DFT results

an isolated pair of neutral H and I atoms (lowest electronic state found, head-on collision, by centre-of-mass energy) was studied in scalar-relativistic CCSD(T) (remark: not checked against measurements), where its distance of closest approach (at 1000 eV) equals 0.2083 Å and its distance of closest approach (at 3000 eV) equals 0.1112 Å.
Within LDA on r2SCAN+rVV10 geometries, a substrate-free brookite-type TiO$_{2}$ film ((001) orientation, 6 cation layers) (Miller indices referred to a 9.2 × 5.4 × 5.1 Å cell, 3 H$_{2}$O adsorbed per 50 Å² surface cell on each side) (remark: not checked against measurements; sensitive to the arrangement of H) is found to have a magnitude of the difference between its faces' vacuum levels of 0.00 eV.
A Zn atom (bonded to 4 O; 3.74 Å from the defect) at an O vacancy holding one H (charge -1; as H on metal; the missing O was bonded to 4 Zn; nearest metals Zn at 1.5 Å, Zn at 1.7 Å, In at 2.1 Å, Zn at 2.7 Å and Zn at 3.3 Å) in In-Ga-Zn oxide (amorphous, 1:1:4 metal atomic ratio) was studied in DFT (r2SCAN) (remark: not checked against measurements; a learned potential made the glass; it may ionize in a larger cell; metals trap two of the electrons, and in HSE06 such forms are almost never as stable as charge +1; without the cell's charged background, about 0.2 eV higher per unit of positive charge; with the core hole its sign may differ), where its initial-state Zn 1s binding-energy shift (relative to its element's mean in the defect-free film) equals 0.03 eV and its initial-state Zn 1s binding-energy shift (relative to the same atom without the defect) equals 0.01 eV.
the removal of one chlorine atom from an isolated IrCl$_{2}$ molecule to leave IrCl was studied in r2SCAN-D4//ωB97X-D3(BJ) (remark: not checked against measurements), where its bond dissociation energy at 0 K equals 4.18 eV.
H diffusion into the stepped Mo(321) surface (the most weakly bound atom of an adsorbed layer of 14.4 H atoms/nm² (8 per cell), with the others left on the surface, from its most stable site on the surface to that up to 2.15 Å deep, no tunneling) was studied in BEEF-vdW + harmonic transition-state theory on rescaled rev-vdW-DF2 geometries and vibrations (remark: not checked against measurements), where its log10 of the rate constant in s⁻¹ (200 °C) equals 3.4, its log10 of the rate constant in s⁻¹ (300 °C) equals 5.1 and its log10 of the rate constant in s⁻¹ (400 °C) equals 6.3.
A defect pair of substitutional As and an interstitial C atom in diamond cubic silicon (Fd$\bar{3}$m) (overall spin moment 0 μB when the defect charge is +1, 1 μB when it is 0, metastable arrangement when it is 0) was studied in DFT (r2SCAN) (remark: from an extrapolated curve; such barriers missed their lab check, and real ones can be far lower), where its classical capture barrier from the configuration-coordinate curves (hole capture at charge 0) equals 0.21 eV.
Within PBE0-D3(BJ)//ωB97X-D3(BJ), gaseous GaMe(OSiH3) (name: methyl(siloxo)gallium) (remark: not checked against measurements) is found to have a vertical ionization energy of 7.86 eV, an adiabatic ionization energy of 6.66 eV, a vertical electron affinity of 1.17 eV, an adiabatic electron affinity of 1.62 eV and an anion vertical detachment energy of 1.96 eV.
tetragonal (P42/nmc) HfO$_{2}$:Nb,N with Nb at a cation-site fraction of 12.5% and N at an anion-site fraction of 6.25% (relaxed lattice parameters and positions (zero stress), one Hf$_{28}$Nb$_{4}$O$_{60}$N$_{4}$ SQS, no configurational averaging) was studied in HSE06 on r2SCAN+rVV10 geometries (remark: not checked against measurements), where its highest filled level relative to the polar Pca21 phase's (aligned at the anions) equals -0.21 eV and its lowest empty level relative to the polar Pca21 phase's (aligned at the anions) equals 0.31 eV.
Within rev-vdW-DF2//r2SCAN+rVV10, AlCl3 adsorbed on hydroxylated m-HfO2(001), 7.6 bridging OH nm⁻² (0.95 intact molecules per nm²) (remark: not checked against measurements; at best metastable, as a reacted form is lower in r2SCAN+rVV10) is found to have an adsorption energy (against half a free Al2Cl6 molecule) of -1.81 eV.
Within HSE06 ΔSCF on r2SCAN+rVV10 geometries, an O atom (bonded to C, and to Si of the surface; accepting an H bond from O) of intact adsorbed acetylacetone (enol) on clean β-Si$_{3}$N$_{4}$(0001) slab (adsorption density 0.67 nm⁻²) (remark: not checked against measurements; the surface is metastable, as it has a lower form; at best metastable, as a reacted form is lower) is found to have a core-level O 1s binding-energy shift (relative to O bonded to C in gaseous Hacac) of 0.87 eV.
Within r2SCAN+rVV10, HfCl4 adsorbed on a full inhibitor layer of (dimethylamino)trimethylsilane (bound by SiMe3(NMe2) → SiC5H14N* + ½ H2; 2.0 per nm²), less one molecule per cell, on bare Cu(100) surface (simulation cell cross-section 1.01 nm²) (remark: not checked against measurements) is found to have a molecular adsorption energy (negative if bound) of -1.88 eV.
Within r2SCAN+rVV10, monoclinic (P21/c) ZrO$_{2}$ with Gd on 6.25% and Sc on 6.25% of cation sites and compensating vacancies on 3.12% of O sites (relaxed lattice parameters and positions (zero stress), one Zr$_{28}$Gd$_{2}$Sc$_{2}$O$_{62}$ SQS, no configurational averaging) is found to have a mean Born effective charge of Gd of 4.02 e, a mean Born effective charge of Zr of 5.23 e, a mean Born effective charge of Sc of 3.91 e and a mean Born effective charge of O of -2.62 e.